DFT results

fluorine-terminated m-HfO$_{2}$(001) with a bridging F density of 7.6 nm⁻², F atom (bonded to Hf of the surface; F-surface Hf 1.90 Å) of reacted NF3 (split into NO (with O from the slab, with no bond to the surface) and 3 × F (on Hf)), adsorbate coverage of 0.95 per nm² / PBEsol ΔSCF on r²SCAN+rVV10 geometries (remark: its lab check passed, but had no case like this; one of several forms of this termination; the surface is metastable, as it has a lower form; other products may be lower) / F 1s core-level binding energy (CLBE, from the surface's pre-adsorption vacuum level, aligned to one measured peak): 689.75 eV
ZnO(10$\bar{1}$0) (wurtzite, clean surface), F atom (bonded to 2 Zn of the surface) of the adsorbed product of the step WF6 → WF5* + F*, adsorbate coverage of 0.75 per nm² / HSE06 ΔSCF on r²SCAN+rVV10 geometries (remark: its lab check passed, but had no case like this; the product may have lower forms) / F 1s core-level binding energy (CLBE, from the surface's pre-adsorption vacuum level, aligned to one measured peak): 688.87 eV
hydroxylated β-Ga$_{2}$O$_{3}$(010) surface with 5.8 terminal and 5.8 bridging OH groups per nm², F atom (in F5W; bonded to W) of the adsorbed product of the step O-H* + WF6 → O-WF5* + HF, adsorbate coverage of 0.73 per nm² / HSE06 ΔSCF on r²SCAN+rVV10 geometries (remark: its lab check passed, but had no case like this; the product may have lower forms; less sure, as electrons probably drifted into a level that the hole pulls down) / F 1s core-level binding energy (CLBE, from the surface's pre-adsorption vacuum level, aligned to one measured peak): 690.14 eV
β-Si3N4(0001) with 6.0 F and 6.0 NH per nm², surface F atom (bonded to Zr of the adsorbate; accepting 3 H bonds from N; 0.4 Å above the adsorbate-free surface's top heavy atom) beside reacted Zr(NMe2)4 (split into C6H18FN3Zr (with F from the slab, with no bond to the surface) and C2H6N (on Si)), coverage 0.67 per nm² / HSE06 ΔSCF on r²SCAN+rVV10 geometries (remark: its lab check passed, but had no case like this; other products may be lower) / F 1s core-level binding energy (CLBE, from the surface's pre-adsorption vacuum level, aligned to one measured peak): 689.63 eV
SiO$_{2}$ on Si$_{0.75}$Ge$_{0.25}$(110) biaxially strained to the Si lattice constant, added F atom (bonded to 1 Si at 1.59 Å; 2.1 Å into the amorphous SiO2 from the interface) at a Si dangling bond (backed by two O and one Si) with added F (charge 0; 1.7 Å into the amorphous SiO2 from the interface) in a stack / HSE06 ΔSCF (remark: atoms' shifts narrowly missed their lab check; one small model of the interface) / F 1s line position on the binding-energy scale (Si$_{0.75}$Ge$_{0.25}$ VBM at zero, calibrated to one measured line): 685.72 eV
bare monoclinic ZrO2(-111), F atom (bonded to C, and to Zr of the surface) of intact adsorbed CF4, coverage 0.75 per nm² / PBEsol ΔSCF on r²SCAN+rVV10 geometries (remark: its lab check passed, but had no case like this) / F 1s core-level binding energy (CLBE, from the surface's pre-adsorption vacuum level, aligned to one measured peak): 694.62 eV
bare, unpassivated (100) MgO, F atom (in F5W; bonded to W, and to Mg of the surface; one of 3 alike) of the adsorbed product of the step WF6 → WF5* + F*, adsorbate coverage of 0.71 per nm² / PBEsol ΔSCF on r²SCAN+rVV10 geometries (remark: its lab check passed, but had no case like this; the product may have lower forms) / F 1s core-level binding energy (CLBE, from the surface's pre-adsorption vacuum level, aligned to one measured peak): 689.41 eV
bare Co(0001), F atom (bonded to W, and to Co of the surface; F-W 1.99 Å, F-surface Co 2.09 Å; one of 2 alike) of intact adsorbed WF6, coverage 1.19 per nm² / PBEsol ΔSCF on r²SCAN+rVV10 geometries (remark: its lab check passed, but had no case like this; partly dissociated, with a bond stretched by over 18%) / F 1s binding energy (referenced to the Fermi level, calibrated to one measured line): 684.11 eV
bare, unpassivated (110) InP, F atom (bonded to In of the surface; one of 2 alike) of reacted SF6 (split into F3S (with no bond to the surface), 2 × F (on In) and F (on P)), adsorbate coverage of 0.68 per nm² / HSE06 ΔSCF on r²SCAN+rVV10 geometries (remark: its lab check passed, but had no case like this; other products may be lower) / F 1s core-level binding energy (CLBE, from the surface's pre-adsorption vacuum level, aligned to one measured peak): 688.83 eV
clean Rh(111), F atom (in F5W; bonded to W; F-W 1.89 Å) of the adsorbed product of the step WF6 → WF5* + F*, adsorbate coverage of 1.01 per nm² / RPBE ΔSCF on r²SCAN+rVV10 geometries (remark: its lab check passed, but had no case like this; the product may have lower forms; a charge-transfer final state, so the main line may lie higher) / F 1s binding energy (referenced to the Fermi level, calibrated to one measured line): 683.34 eV
bare AlN(10-10), F atom (bonded to Al of the surface; one of 2 alike) of reacted XeF2 (split into Xe (on Al) and 2 × F (on Al)), coverage 1.08 per nm² / HSE06 ΔSCF on r²SCAN+rVV10 geometries (remark: its lab check passed, but had no case like this; other products may be lower) / F 1s core-level binding energy (CLBE, from the surface's pre-adsorption vacuum level, aligned to one measured peak): 689.07 eV
GaAs(110) with one OH adsorbed at each top-layer Ga site and one H at each top-layer As site, F atom (in F5W; bonded to W; F-W 1.85 Å; one of 4 alike) of the adsorbed product of the step O-H* + WF6 → O-WF5* + HF, adsorbate coverage of 0.74 per nm² / PBEsol ΔSCF on r²SCAN+rVV10 geometries (remark: its lab check passed, but had no case like this; the surface is metastable, as it has a lower form; the product may have lower forms; less sure, as electrons probably drifted into a level that the hole pulls down) / F 1s core-level binding energy (CLBE, from the surface's pre-adsorption vacuum level, aligned to one measured peak): 690.36 eV